We ran LAK on r²SCAN geometries on an O atom (bonded to 3 In and 1 Zn; to 2 In and 2 Zn without the defect; 2.27 Å from the defect) at an O vacancy (charge 0; the missing O was bonded to 2 In and 2 Zn; nearest metals In at 1.4 Å, Zn at 1.8 Å, In at 2.4 Å, Zn at 2.8 Å and In at 3.8 Å) in am-InGaZnO4 (remark: such values missed their lab check; a learned potential made the glass) and found that its nuclear quadrupole coupling constant C_Q of ¹⁷O is -3.50 MHz.